Experiment gives AgAuS (petrovskaite) a density of 9.44 g/cm³ (X-ray density). We ran r²SCAN+D3(BJ) on AgAuS in Ima2 and found that its a-axis length is 8.095 angstrom, its lattice constant b is 8.014 angstrom, its unit cell dimension c is 8.218 angstrom, its density is 8.395 g/cc and its average nearest-neighbour interatomic distance is 2.384 angstrom. We ran DFT-HSE06 on La6AgAuO12 in #12 (-4.5% equibiaxial strain in (001), other strain components zero) and found that its calculated energy gap is 2.9 eV. When Ta5Mo in #164 is calculated with DFT (LDA), the electronic density of states near the Fermi level (within about 0.2 eV) is 1.147 states/eV per atom. When Pt5GaAs in #123 is calculated with PET-OMat-S (machine-learned potential), the bulk modulus is 191 GPa. We ran BEEF-vdW on Cr2Ru3Ga in P4/mmm and found that its calculated energy gap is 0.0 eV. We ran MS2 on AuAg6 in #166 (at 10 gigapascals) and found that its electronic density of states near the Fermi level (within about 0.2 eV) is 0.266 states/eV per atom. When Sr2CuPBi in P21/m is calculated with DFT-r2SCAN, the atomic volume is 30 A^3/atom. We ran PBEsol+DMFT on CrCu3 in #59 and found that its largest screened d-shell local moment in the paramagnetic phase is 3.959 μ_B and its instantaneous d-shell moment (maximum over sites) is 4.099 μ_B. We ran PET-OMat-S (machine-learned potential) on AuHg2AlSe4 in #121 and found that its atomic volume is 28 A^3/atom. When TaMoCo in P3m1 is calculated with DFT (LDA), the calculated energy gap is 0.0 eV. When Mg2NiGaO6 in R3 is calculated with DFT-HSE06, the total magnetic moment per atom is 0.1 Bohr magnetons per atom. When lead iron tantalate (Pb2FeTaO6) in #123 is calculated with WC (remark: not the ground state), the atomic volume is 13 A^3/atom. When NbMn2Fe in #123 is calculated with DFT-HSE06, the calculated energy gap is 0.0 eV. We ran DFT (LDA) on Fe2Pd3Ni3 in #47 ((001) in-plane biaxial strain of -1%) and found that its electronic density of states near the Fermi level (within about 0.2 eV) is 0.866 states/eV per atom, its spin polarisation in the vicinity of the Fermi level is -62.42 %, its largest atomic spin magnetic moment is 2.995 μ_B, its magnetocrystalline anisotropy K per atom (K > 0 for an easy axis) is 0.036 meV atom⁻¹, its K_MCA (> 0 for an easy axis) is 0.483 MJ/m³ and its orbital magnetic moment of the most magnetic element is 0.063 μ_B. We ran HSE06+D3(BJ) on C6H8I4Hg2N2 in #2 and found that its calculated energy gap is 3.2 eV. We ran PET-OMat-S (machine-learned potential) on MgSc5Mn3Ni3 in Imm2 (remark: without LO-TO splitting) and found that its top zone-centre optical mode is 258 cm^-1.